Formula; Space group; Theory; Remark; Result
K2InBiO; P21/m, no. 11; r2SCAN+rVV10 shifted to the HSE06 gap; -; "real part of the refractive index for E ∥ b at 589 nm 3.07; refractive index (589 nm, 22° from c) 2.66; index of refraction at 45° to the a-axis for a wavelength of 589 nm 3.25"
P3TeO9; Cc, no. 9; DFT-r2SCAN; -; atomic volume 13.9 Å³ per atom
AgIn5Sn; C2/c, no. 15; DFT-r2SCAN; -; "electric field gradient V_zz at Ag 2.26 ×10²¹ V/m²; electric field gradient asymmetry η at the silver nucleus 0.52; electric field gradient V_zz at Sn 4.35 ×10²¹ V/m²; electric field gradient asymmetry η at the tin nucleus 0.36"
LiCrMo2O8; P-1, no. 2; r2SCAN+U; -; "mean Bader effective charge Q_B of Li 0.92 e; mean Bader effective charge Q_B of Cr 1.96 e; mean Bader effective charge Q_B of Mo 2.80 e; mean Bader effective charge Q_B of O -1.06 e"
C11H12O3; C2; r2SCAN+rVV10; -; "convex hull distance ΔE_hull 213 meV atom⁻¹; E_coh per atom 4.90 eV atom⁻¹; crystallographic density D_x 1.47 g cm⁻³"
α-sodamide; -; DFT-r2SCAN; -; "electron DOS effective mass 0.47 mₑ; effective conduction band density of states (300 K) 8e+18 cm^-3; CB1–CB2 separation 3.15 eV; effective mass (holes) 2.5 mₑ; valence-band density-of-states effective mass 5.6 mₑ; N_V (300 K) 3.3e+20 cm^-3"
Li2AgPuCl6; R3, no. 146; r2SCAN+U; -; "electron occupation of the 4d subshell per silver atom 9.9; Ag 4d-band center vs. VBM (occupied states) -1.80 eV; electron occupation of the 6d subshell per plutonium atom 1.8; electron occupation of the 5f subshell per plutonium atom 5.2; Pu 5f-band center vs. VBM (occupied states) -0.54 eV; electron occupation of the 3p subshell per chlorine atom 5.5"
AuBe5-type HfNi5; -; DFT-r2SCAN; metallic, and in good metals electrons carry most of the heat; "ratio of bulk modulus to shear modulus 2.03; longitudinal sound velocity 5.60 km/s; transverse speed of sound 3.05 km/s; average sound speed v_avg 3.41 km/s; Debye temperature θ_D 442 K; minimum lattice thermal conductivity 1.2 W/m·K"
Na5FeO4; Pbca, no. 61; r2SCAN+U; -; energy separation to the next valence band of the same spin 0.00 eV
SrCa2I6; C2/m, no. 12; r2SCAN+rVV10; -; "convex hull distance ΔE_hull 9 meV atom⁻¹; E_coh per atom 3.55 eV atom⁻¹; crystallographic density D_x 4.07 g cm⁻³; formation energy with SOC -1.852 eV atom⁻¹"
BaSr7Ti8O24; Pm-3m, no. 221; r2SCAN + spin-orbit coupling; -; "magnitude of the valence-band spin splitting 0.00 meV; valence-band spin-splitting coefficient α 0.00 eV Å; conduction-band spin splitting 0.00 meV; CB spin-splitting coefficient α 0.00 eV Å"
TaFeGa; Imma, no. 74; DFT-r2SCAN; -; "logarithmic derivative of the magnetic moment with respect to volume 1.29; incompressibility K 188 GPa"